When a Zn atom (with a share of the trapped electrons; neighbours O at 1.97, 2.17 and 2.19 Å; nearest metal Zn at 2.43 Å; 3.58 Å from the defect) at interstitial H (charge -1; as a hydroxyl; nearest metals Zn at 2.6 Å, In at 2.8 Å, Ga at 2.9 Å, Ga at 2.9 Å and In at 3.1 Å) in low-density amorphous structure of InGaZnO4 at 5.53 grams per cubic centimetre is calculated with r2SCAN meta-GGA (remark: not checked against measurements; a learned potential made the glass; it may ionize in a larger cell; metals trap two of the electrons, and in HSE06 such forms are almost never as stable as charge +1; without the cell's charged background, about 0.2 eV higher per unit of positive charge; with the core hole its sign may differ), the initial-state Zn 1s core-level binding energy shift relative to the Zn average in the defect-free film is 0.15 eV and the Zn 1s binding energy shift without final-state effects, relative to the same atom in the absence of the defect is 0.13 eV.